Simulation summary

formula	symmetry	system	functional	remark	result	measured
scheelite-type sodium lanthanum double tungstate	#82	+3% uniaxial strain parallel to [001]	r²SCAN+rVV10	-	directionally averaged hole effective mass (harmonic mean) 2.528 m_0	-
nickel monosilicide	#59	-1.2% uniaxial strain parallel to [010]	r²SCAN	-	DOS within ~0.2 eV of EF 0.258 states/eV per atom; mean carrier speed at the Fermi energy 6.091 10⁵ m/s; ΔE vs. the undeformed cell 0.411 meV/atom; uniaxial stress (tension positive) -0.883 GPa	-
AuSbS2	#166	-	PET-OMAD-S (machine-learned potential)	-	cell volume per atom 19.8 Å³ per atom	-
La2Co3	#64	-	DFT-LDA	-	magnetic moment per atom 0.39 μ_B/atom	-
Sm2Co5Ga2	R-3m	-	GGA-PBE	-	length of lattice vector a 5.229 angstrom; cell length c 35.07 angstrom	-
LiFe6Ga4	R-3m	-	WC	-	magnetic moment per atom 1.05 μ_B/atom	-
lanthanum orthoniobate	#115	-	GGA-PBEsol	-	crystal density 6.624 g/cm3; mean nearest-neighbour distance 2.152 angstrom; length of lattice vector a 3.607 angstrom; cell length c 5.698 angstrom; mean distance d_avg of the 4 nearest atoms from the La site 2.280 angstrom	LaNbO4 (monoclinic, C2/c): density 5.906 g/cm³ (powder, X-ray density, XRD unit cell)
CdHg2Se3	#8	-	GGA-PBEsol	-	cell volume per atom 28.7 Å³ per atom	-
GeSnS2Se2	-	2D sheet	HSEsol	-	theoretical band gap Eg 1.11 eV	-
PtNiSi	#156	-	vdW-DF-C09	-	cell volume per atom 13.3 Å³ per atom	-
SnGeTe2	#12	C2/m-type ordering	MACE-MPA-0 (machine-learned potential)	-	cell volume per atom 29.8 Å³ per atom	-
Al3SbAs2O12	#5	-	SevenNet-l3i5 (machine-learned potential)	-	formation enthalpy -1.95 eV atom⁻¹	-
orthorhombic barium metatitanate	-	-	GW (G0W0@PBE)	-	theoretical band gap Eg 3.94 eV	BaTiO3 (P4mm): band gap 3.3 eV
Hf2Zr2TiN5	#166	-	GGA-PBE	doubtful: the k-mesh, or the interpolation on it, may be too coarse	DOS within ~0.2 eV of EF 0.356 states/eV per atom	-
elemental sulfur	#152	(0001) in-plane biaxial strain of +2.25%, no out-of-plane cell relaxation	PBE+D3(BJ)	-	mean nearest-neighbour distance 2.076 angstrom; minimum distance from S to its nearest neighbors 2.076 angstrom; longest S–X distance (X = first-shell neighbor) 2.076 angstrom	-
MoSSe	#8	-	SevenNet-l3i5+D3(BJ) (machine-learned potential)	-	cell volume per atom 18.7 Å³ per atom	-
CdHgS2	P-4m2	-1.5% biaxial strain in the (001) plane	MACE-MPA-0 (machine-learned potential)	-	cell volume per atom 26.5 Å³ per atom	-
Li6NbAsO8	#3	-	SevenNet-l3i5 (machine-learned potential)	-	lowest zone-center optical phonon frequency (negative if imaginary) 90.22 cm⁻¹	-
Bi2OSCl2	P-4m2	-	PBE0@PBE	-	theoretical minimum direct band gap 3.115 eV	-
Ge5Si	#156	+1.5% (11-20) biaxial strain	GGA-PBE	-	lowest zone-center optical phonon frequency (negative if imaginary) 57.22 cm⁻¹	-
lead(II) zirconate	#99	-2% (001) biaxial strain	r²SCAN+rVV10	-	directionally averaged hole effective mass (harmonic mean) 0.542 m_0	-
WMoN2	#25	-3% (100) biaxial strain	GGA-PBEsol	-	ΔE vs. the undeformed cell 46.45 meV/atom; average in-plane normal stress (+ tensile, − compressive) -25.67 GPa	-
Rb4HCl3	P4/mmm	-0.5% biaxial strain in the (100) plane	PBEsol+D3	-	ΔE vs. the undeformed cell 0.137 meV/atom; average in-plane normal stress (+ tensile, − compressive) -0.137 GPa	-
ScLuAl2O6	Pmma	at 2 GPa	GGA-PBEsol	-	directionally averaged hole effective mass (harmonic mean) 1.214 m_0	-